HSE06 gives TiTeI (space group C2/m) a formation energy from the elements of -0.95 eV per atom.
r2SCAN+rVV10 gives SrLaTaO5 (space group C2/m) a magnetic moment per atom of 0.00 μ_B/atom.